Formula  Symmetry  Functional  Result
Rb2Sc2ZrS6  C2/m  r²SCAN + SOC  valence spin splitting 0.00 meV; valence spin splitting coefficient α 0.00 eV Å; conduction spin splitting 0.00 meV; conduction spin splitting coefficient α 0.00 eV Å
Rb2GeAs2  #72  r²SCAN + SOC  valence spin splitting 0.00 meV; valence spin splitting coefficient α 0.00 eV Å; conduction spin splitting 0.00 meV; conduction spin splitting coefficient α 0.00 eV Å
KCo5S8  #12  r²SCAN + SOC  valence spin splitting 0.00 meV; valence spin splitting coefficient α 0.00 eV Å; conduction spin splitting 0.00 meV; conduction spin splitting coefficient α 0.00 eV Å
Na2CdGeF8  #65  r²SCAN + SOC  valence spin splitting 0.00 meV; valence spin splitting coefficient α 0.00 eV Å; conduction spin splitting 0.00 meV; conduction spin splitting coefficient α 0.00 eV Å
C5HN7  #14  r²SCAN + SOC  valence spin splitting 0.00 meV; valence spin splitting coefficient α 0.00 eV Å; conduction spin splitting 0.00 meV; conduction spin splitting coefficient α 0.00 eV Å
CaYCuSe3  #11  r²SCAN + SOC  valence spin splitting 0.00 meV; valence spin splitting coefficient α 0.00 eV Å; conduction spin splitting 0.00 meV; conduction spin splitting coefficient α 0.00 eV Å
Ag2HgSnSeS3  Cm  r²SCAN + SOC  valence spin splitting 7 meV; valence spin splitting coefficient α 0.45 eV Å; conduction spin splitting 4 meV; conduction spin splitting coefficient α 0.52 eV Å
C8H22I6N2  #2  r²SCAN + SOC  valence spin splitting 0.00 meV; valence spin splitting coefficient α 0.00 eV Å; conduction spin splitting 0.00 meV; conduction spin splitting coefficient α 0.00 eV Å
BiGaO3  R3c  r²SCAN + SOC  valence spin splitting 19 meV; conduction spin splitting 89 meV; conduction spin splitting coefficient α 0.63 eV Å
As2SeS2  #14  r²SCAN + SOC  valence spin splitting 0.00 meV; valence spin splitting coefficient α 0.00 eV Å; conduction spin splitting 0.00 meV; conduction spin splitting coefficient α 0.00 eV Å
Sc2WO6  #150  r²SCAN + SOC  valence spin splitting 10 meV; valence spin splitting coefficient α 0.18 eV Å; conduction spin splitting 33 meV; conduction spin splitting coefficient α 0.24 eV Å
La2BiCuS5  #62  r²SCAN + SOC  valence spin splitting 0.00 meV; valence spin splitting coefficient α 0.00 eV Å; conduction spin splitting 0.00 meV; conduction spin splitting coefficient α 0.00 eV Å